Calculated properties

compound  symmetry  system  method  remark  result
the reaction Ir(MeCp)* + O* → Ir(cyclo[C(CH2)CHCHCHCH])* + OH* on Ir(211)  -  -  harmonic transition-state theory on optB88-vdW//rev-vdW-DF2  the same calculation in rev-vdW-DF2 missed its lab check on barriers; an adsorbate's ring lies on the surface, and has nearly left its metal  log10 of the reverse reaction rate per site in s⁻¹ at unit coverages and 300 °C -0.4
α-cristobalite SiO2(101) with 4.9 single silanols per nm²  -  band of the O-H stretch of weakly hydrogen-bonded OH bonded to Si (one mode per cell) at the reacting site before the step Hf-O-H* + ZnEt2 → Hf-O-ZnEt* + C2H6 (earlier: HfCl4 binds at O-H and loses Cl as HCl, then H2O replaces the grafted group's Cl with OH, releasing HCl (three times)), 1.6 nm² cell  GGA-PBEsol  not checked against measurements  IR intensity per cell with the field normal to the surface 2.3 km/mol
amorphous In-Ga-O with In:Ga = 3:1  -  O atom (bonded to 2 In and 1 Ga; 2.62 Å from the defect) at interstitial H (charge +1; as a hydroxyl; nearest metals Ga at 2.5 Å, In at 2.5 Å, Ga at 2.7 Å, In at 2.7 Å and Ga at 3.0 Å)  r²SCAN  not checked against measurements; a learned potential made the glass; includes a lasting rearrangement of the glass; without the cell's charged background, about 0.2 eV higher per unit of positive charge; with the core hole its sign may differ  initial-state ΔBE(O 1s) vs. the O mean in the defect-free film -0.38 eV; defect-induced initial-state shift in the O 1s binding energy of the same atom -0.07 eV
amorphous In-Ga-O with In:Ga = 1:5  -  O atom (bonded to 3 Ga at 1.82 to 1.97 Å) (the higher in coupling of 2 such), sample 7, generated by quenching, no defect introduced  LAK on r2SCAN geometries  such values missed their lab check; a learned potential made the glass  ¹⁷O C_Q 3.84 MHz
hydroxylated m-HfO2(-111) (2.3 terminal OH nm⁻², 2.3 bridging OH nm⁻²)  -  reaction O-H* + Ni(iPr-amd)2 → O-Ni(iPr-amd)* + HiPr-amd (first ligand exchange; iPr-amd = N,N'-diisopropylacetamidinato), surface cell area 1.31 nm²  r2SCAN+rVV10  not checked against measurements; crowded by its periodic images  ΔE_ads before reaction (negative if bound) -1.99 eV
single sodium adatom supported on monolayer PtSe2 in the 1T phase  -  -  transition-state theory on rev-vdW-DF2 with r2SCAN+rVV10's prefactor  the same calculation in r2SCAN+rVV10 missed its lab check on barriers; only a scale, as the barrier is under 3 kT  jump rate per path along the easiest diffusion direction at 100 °C 1.4e+11 s⁻¹; jump rate per path along the easiest diffusion direction at 250 °C 3.2e+11 s⁻¹; jump rate per path along the easiest diffusion direction at 400 °C 5.1e+11 s⁻¹
clean α-Al2O3(0001)  -  F atom (bonded to Al of the surface) of intact adsorbed SF4, surface coverage 0.73 nm⁻²  r2SCAN ΔSCF on r2SCAN+rVV10 geometries  not checked against measurements; partly dissociated, with a bond stretched by over 18%; at best metastable, as a reacted form is lower  initial-state part of the F 1s shift (relative to F bonded to S in gaseous SF4, 1.66 Å from its heavy neighbour) -0.30 eV
atomic O on the Si-terminated MnP-type RhSi(011) surface  -  axes b < a < c, the most weakly bound atom of an adsorbed layer of 5.1 O atoms/nm² (4 per cell), with the others left on the surface, most stable site  rev-vdW-DF2  metastable, as a structure with a displaced host atom lies lower  greatest distance moved by a host atom under the combined influence of the cell's O atoms 1.18 angstrom; host-lattice strain energy per cell due to all O atoms 3.12 eV
reaction H2O* → OH* + H* on Si-terminated IrSi(011) (axes b < a < c) precovered with 5.1 OH per nm²  -  1.57 nm² surface supercell  r2SCAN+rVV10//rev-vdW-DF2  not checked against measurements; the layer rearranges into a higher form than its reference, and a lower one may exist  reaction energy relative to isolated adsorbed species, without coadsorbate interactions -0.11 eV
amorphous Si42C10O64 cell representing H-free SiOC with 9 at.% C  -  reaction Si-C + HBr → Si-Br + H-C of one molecule with one Si-C bond, scission of one typical 1.85 Å bond, first shell of attacked Si: 3 O + 1 C, of departing C: 4 Si, Si–C–Si angles involving this bond 106°, 114° and 122°  rev-vdW-DF2 on r2SCAN+rVV10 geometries  the same calculation in r2SCAN+rVV10 missed its lab check on reaction energies; the glass is a bond-switching model  ΔrE relative to the infinitely separated molecule and glass, negative if exoergic -0.08 eV
gaseous BCl  -  name: boron monochloride  G0W0@ωB97X-D3(BJ)//ωB97X-D3(BJ)  not checked against measurements  binding energy of the occupied level numbered 4 from the HOMO, degenerate sets counted once 27.2 eV
thermal ALD of Ti5Si3 on Si/Ti-terminated Ti5Si3(0001) from TiCpCl3, then SiCl4, then H2  -  doses: 10 Pa for 2 s then 100 Pa for 10 s then 100 Pa for 10 s, with 5 s purges  a mean-field microkinetic model on RPBE//rev-vdW-DF2 (worse than guessing on published processes)  this model missed its lab check; the model has no sink for the precursor's carbon, so any that stays limits growth; some by-products' volatility is assumed; no growth of Ti5Si3; that may be false, as this functional puts deposition too far uphill  net Si gain per ALD cycle at a substrate temperature of 100 °C 0.00 atoms/nm²; net Ti gain per ALD cycle at a substrate temperature of 100 °C 0.00 atoms/nm²; net Si gain per ALD cycle at a substrate temperature of 200 °C -0.021 atoms/nm²; net Ti gain per ALD cycle at a substrate temperature of 200 °C -0.035 atoms/nm²
gas-phase ligand exchange between HfHF3 and SiH4 to form HfH2F2 and SiH3F  -  -  CCSD(T)//ωB97X-D3(BJ)  not checked against measurements; the saddle lies below the separated products; its basis overbinds saddles with such heavy atoms, so the barrier is probably too low  activation enthalpy at 298 K relative to the separated reactants on the singlet surface 96.3 kJ/mol
4H-SiC  -  defect pair of a Ge dopant on a Si site and a F dopant on a C site, most stable configuration of each charge state  HSE  not checked against measurements  relaxation volume (charge state +3, electron reservoir at the VBM) 7.4 Å³; defect relaxation volume in charge state +3 at EF = E_CBM 8.5 Å³; dΔE_f/dε for (001) in-plane biaxial strain (positive in tension), q = +3, εF = 0 at the VBM -314 meV/%; lowest slope of formation energy vs. tensile strain among defect orientations, uniaxial stress along [100], charge +3, Fermi level at the valence band maximum -137 meV/%; maximum strain derivative of the defect formation energy over orientations, uniaxial tension along [100], charge state +3, Fermi level at the VBM -118 meV/%
amorphous HfAl2O5  -  reaction Hf-O + NH3 → Hf-NH2 + H-O of one molecule with one Hf-O bond, at one 2.07 Å bond picked as typical, with the attacked Hf bonded to 7 O, and the leaving O to 1 Al and 2 Hf at angles of 109° and 114° to the bond, in the product  r2SCAN+rVV10  a learned potential made the glass; other bonds change too; the molecule splits at another bond first; the attacked bond doesn't fully break  Bader charge on the attacked Hf atom 2.59 e; Bader charge on the leaving O atom -1.45 e; partial charge (Bader) on the molecule's N -1.50 e; Bader charge on the transferred H atom 0.66 e
Ge-doped Zn2SnO4 (P4122), 25% Ge_Sn, 3.1×10²¹ cm⁻³  -  without spin-orbit coupling, periodic arrangement of neutral dopant atoms, undoped bulk r2SCAN cell dimensions  HSE06 on r2SCAN geometries  not checked against measurements  shift of the valence band maximum on doping, referenced to the host atomic cores 0.046 eV; remaining spectral weight at the top of the valence band 97 %; proportion of the VBM wavefunction residing on Ge 0.1 %; shift of the conduction band minimum on doping, referenced to the host atomic cores -0.006 eV; unfolded weight at the conduction band edge Ec 99 %; Ge contribution to the conduction band minimum 6.2 %
aqueous-phase [VO(H3SiO4)2(H2O)3]+  -  distorted octahedral, singlet, ligand bound by 2 O, protonated at O ×6; ligand, in any protonation state: silicate  ωB97M-V/SMD//B3LYP-D4 with no outer waters  -  net atomic charge of vanadium from intrinsic atomic orbitals 1.50 e; average IAO charge per H3SiO4 ligand -0.30 e; oxo oxygen partial charge from intrinsic atomic orbital analysis -0.37 e; mean IAO fragment charge per aquo ligand 0.16 e; net atomic charge of the most positive H from IAO population analysis 0.453 e
OH-terminated m-ZrO2(-111) (4.5 bridging OH nm⁻²)  -  Cl atom (in C10H10ClHf; bonded to Hf; accepting an H bond from O) of reacted HfCp2Cl2 (split into C10H10ClHf (on O) and Cl (on Zr)), surface coverage 0.75 nm⁻²  r2SCAN+rVV10  other products may be lower  bonded Cl–Hf distance 2.43 angstrom; hydrogen-bond distance to the H of the donor O–H group 2.31 angstrom; height above the topmost non-hydrogen atom of the adsorbate-free surface 2.1 angstrom
polar orthorhombic Hf0.5Zr0.5O2(111) thin film (space group Pca2_1) with platinum (111) top and bottom electrodes shorted together  -  6 cation planes thick, ordered alloy, fcc Pt strained to fit the film, abrupt single-domain model, polarization counted from cubic fluorite, with 1/2 O removed for each outermost cation at its top interface, polarized toward the top interface, planes counted from the interface that the polarization points away from  r2SCAN+rVV10  not checked against measurements; an electrode reconstructed  polar cation–anion offset (out of plane, cation plane no. 1) 0.11 angstrom; polar cation–anion offset (out of plane, cation plane no. 2) 0.16 angstrom; polar cation–anion offset (out of plane, cation plane no. 3) 0.15 angstrom; polar cation–anion offset (out of plane, cation plane no. 4) 0.15 angstrom; polar cation–anion offset (out of plane, cation plane no. 5) 0.16 angstrom
inward hopping of O at the Ti (0001) facet  -  oxygen coverage 1.9 nm⁻², from the most favorable site on the surface to the most favorable one at most 2.15 Å beneath it  r2SCAN+rVV10 + harmonic transition-state theory on rescaled rev-vdW-DF2 geometries and vibrations  the same calculation in rev-vdW-DF2 missed its lab check; magnetic, but relaxed without spin  decimal logarithm of the rate constant k in reciprocal seconds at 200 °C -5.3; decimal logarithm of the rate constant k in reciprocal seconds at 300 °C -2.1; decimal logarithm of the rate constant k in reciprocal seconds at 400 °C 0.2
HCl(ad) → Cl(ad) + H(ad) on the Si-terminated NiSi2(111) slab pre-dosed with 15.6 Ni per nm²  -  1.15 nm² surface supercell  r2SCAN+rVV10//rev-vdW-DF2  not checked against measurements  reaction energy relative to isolated adsorbed species, without coadsorbate interactions -0.61 eV
zinc-blende CdTe  F-43m  interstitial Li  HSE  -  shortest Li–Te separation, defect charge +1 2.78 angstrom
amorphous Ga-Zn-O with Ga:Zn = 1:2  -  O atom (bonded to 1 Ga and 2 Zn; to 1 Ga and 3 Zn without the defect; 3.84 Å from the defect) at interstitial H (charge +1; as a hydroxyl; nearest metals Ga at 2.4 Å, Zn at 2.5 Å, Zn at 2.5 Å, Zn at 2.7 Å and Zn at 2.7 Å)  HSE06 on r2SCAN geometries  such values missed their lab check; a learned potential made the glass; includes a lasting rearrangement of the glass  ¹⁷O C_Q 3.71 MHz
lithium- and zirconium-codoped wurtzite GaN, with 8.33% and 16.7% of cation sites occupied, respectively  -  fully relaxed Ga36Zr8Li4N48 supercell, one special quasi-random structure  r2SCAN+rVV10  -  ECN of Ga 3.9; mean bond distance of Ga to its bonded neighbours 1.951 angstrom; ECN of Zr 4.0; mean bond distance of Zr to its bonded neighbours 2.063 angstrom; ECN of Li 3.9; mean bond distance of Li to its bonded neighbours 2.069 angstrom